formula; space group; system; method; remark; result
monoclinic HfO2; P21/c; vacancy of Hf, net spin 0 μB at charge -2 and 1 μB at charge -3, in a metastable form at charge -3; HSE06 hybrid DFT; "one charge is never the lowest (negative U); one vibration describes it poorly; such values missed their lab check"; "effective phonon frequency ħΩ for charge state -2 in the -2/-3 configuration coordinate diagram 72 meV; Huang–Rhys factor for lattice relaxation after the charge-state change -2 → -3, evaluated in charge state -3 120; effective phonon frequency ħΩ for charge state -3 in the -2/-3 configuration coordinate diagram 32 meV"
wurtzite ZnO; P63mc; interstitial N, net spin 1 μB at charge +2 and 2 μB at charge +1, in a metastable form at charge +2; DD-r2SCAN; "one charge is never the lowest (negative U); such values missed their lab check"; "effective phonon frequency ħΩ for charge state +2 in the +2/+1 configuration coordinate diagram 24 meV; E(q = +1, Req of q = +2) − E(q = +1, Req of q = +1) 1.49 eV; Huang–Rhys factor for lattice relaxation after the charge-state change +2 → +1, evaluated in charge state +1 51; effective phonon frequency ħΩ for charge state +1 in the +2/+1 configuration coordinate diagram 27 meV; spectral width of the emission at T = 0 K (e⁻ capture, initial q = +2) 0.52 eV"
alpha-quartz SiO₂; -; silver at an interstitial site (Agᵢ), spin magnetic moments of 1 and 0 μB in charge states +2 and +1, respectively; r2SCAN meta-GGA; "one charge would lose its carrier to a band; such values missed their lab check"; "effective phonon frequency ħΩ for charge state +2 in the +2/+1 configuration coordinate diagram 25 meV; E(q = +1, Req of q = +2) − E(q = +1, Req of q = +1) 0.96 eV; Huang–Rhys factor for lattice relaxation after the charge-state change +2 → +1, evaluated in charge state +1 27; effective phonon frequency ħΩ for charge state +1 in the +2/+1 configuration coordinate diagram 26 meV; spectral width of the emission at T = 0 K (e⁻ capture, initial q = +2) 0.58 eV"
4H-SiC; P6₃mc; beryllium-on-silicon substitution (Be_Si), Si_h site, net magnetic moment 2 μB when the charge is 0 and 1 μB when it is -1; r2SCAN meta-GGA; "the spin is unsure; such values missed their lab check"; "effective phonon frequency ħΩ for charge state 0 in the 0/-1 configuration coordinate diagram 30 meV; E(q = -1, Req of q = 0) − E(q = -1, Req of q = -1) 0.26 eV; Huang–Rhys factor for lattice relaxation after the charge-state change 0 → -1, evaluated in charge state -1 3.4; effective phonon frequency ħΩ for charge state -1 in the 0/-1 configuration coordinate diagram 64 meV; spectral width of the emission at T = 0 K (e⁻ capture, initial q = 0) 0.37 eV"
bixbyite In₂O₃; -; vacancy–hydrogen complex (V_O–Hᵢ), total magnetic moment 1 μB for q = +2 and 0 μB for q = +1, metastable configuration at q = +2; HSE06 hybrid DFT; "one charge is never the lowest (negative U); the pair isn't bound at some charges; one vibration describes it poorly; such values missed their lab check"; "effective phonon frequency ħΩ for charge state +2 in the +2/+1 configuration coordinate diagram 86 meV; effective phonon frequency ħΩ for charge state +1 in the +2/+1 configuration coordinate diagram 51 meV"
Si; -; substitutional beryllium dopant (Be_Si), spin magnetic moments of 1 and 0 μB in charge states -1 and -2, respectively; HSE06 hybrid DFT; such values missed their lab check; "effective phonon frequency ħΩ for charge state -1 in the -1/-2 configuration coordinate diagram 28 meV; E(q = -2, Req of q = -1) − E(q = -2, Req of q = -2) 0.16 eV; Huang–Rhys factor for lattice relaxation after the charge-state change -1 → -2, evaluated in charge state -2 4.3; effective phonon frequency ħΩ for charge state -2 in the -1/-2 configuration coordinate diagram 36 meV; spectral width of the emission at T = 0 K (e⁻ capture, initial q = -1) 0.18 eV"
beta-Si₃N₄; -; phosphorus-on-nitrogen substitution (P_N), N site type: 3 × Si at mean 1.74 Å, spin polarization 1 μB at q = +1 and 0 μB at q = 0, metastable minimum used for q = +1; HSE06 hybrid DFT; "one charge is never the lowest (negative U); one vibration describes it poorly; such values missed their lab check"; "effective phonon frequency ħΩ for charge state +1 in the +1/0 configuration coordinate diagram 24 meV; Huang–Rhys factor for lattice relaxation after the charge-state change +1 → 0, evaluated in charge state 0 38; effective phonon frequency ħΩ for charge state 0 in the +1/0 configuration coordinate diagram 25 meV; spectral width of the emission at T = 0 K (e⁻ capture, initial q = +1) 0.46 eV"
HfZrO4; Pc; Mg on Hf's site, net spin 0 μB at charge 0 and 1 μB at charge -1; HSE06 hybrid DFT; "the same atoms are lower as another defect; one charge is never the lowest (negative U); one vibration describes it poorly; such values missed their lab check"; "effective phonon frequency ħΩ for charge state 0 in the 0/-1 configuration coordinate diagram 78 meV; effective phonon frequency ħΩ for charge state -1 in the 0/-1 configuration coordinate diagram 34 meV"